First-principles data

Q: What does an optimally tuned hybrid (PBE-based, with a spin-orbit correction) give for BaSc2Te4 (space group Pnma)?
A: The calculated lowest direct band gap minus fundamental band gap from the optimally tuned hybrid is 0.00 eV.

Task: estimate the an optimally tuned hybrid (PBE-based, with a spin-orbit correction) result for m-GaTe.
Answer: calculated lowest direct band gap minus fundamental band gap from the optimally tuned hybrid 0.02 eV

Q: What does an optimally tuned hybrid (PBE-based, with a spin-orbit correction) give for GaAlN2 (space group Pna21)?
A: The calculated lowest direct band gap minus fundamental band gap from the optimally tuned hybrid is 0.00 eV.

Task: estimate the an optimally tuned hybrid (PBE-based, with a spin-orbit correction) result for Sr2CaO3 (space group P-3m1).
Answer: calculated lowest direct band gap minus fundamental band gap from the optimally tuned hybrid 0.19 eV

Task: estimate the an optimally tuned hybrid (PBE-based, with a spin-orbit correction) result for Zn(OH)2 (space group P212121).
Answer: calculated lowest direct band gap minus fundamental band gap from the optimally tuned hybrid 0.00 eV

Task: estimate the an optimally tuned hybrid (PBE-based, with a spin-orbit correction) result for Be2GaPN4 (space group Pc).
Answer: calculated lowest direct band gap minus fundamental band gap from the optimally tuned hybrid 0.08 eV

Q: What does an optimally tuned hybrid (PBE-based, with a spin-orbit correction) give for Ba8Sb5I (space group I-4)?
A: The calculated lowest direct band gap minus fundamental band gap from the optimally tuned hybrid is 0.00 eV.

Task: estimate the an optimally tuned hybrid (PBE-based, with a spin-orbit correction) result for Cu2Cd2Zn5GeS10 (space group Pmm2).
Answer: calculated lowest direct band gap minus fundamental band gap from the optimally tuned hybrid 0.00 eV